Calculated properties

When an O atom (bonded to 1 In and 2 Zn; 3.02 Å from the defect) at an O vacancy holding two H (charge +2; as one H on metal and a hydroxyl; the missing O was bonded to 2 Ga and 1 Zn; nearest metals Ga at 1.8 Å, Zn at 2.0 Å, Ga at 2.7 Å, Zn at 3.1 Å and Zn at 3.6 Å) in low-density a-InGaZnO4 model with ρ = 5.24 g·cm⁻³ is calculated with HSE06 on r2SCAN geometries (remark: such values missed their lab check; a learned potential made the glass), the NQCC C_Q for ¹⁷O is 4.96 MHz.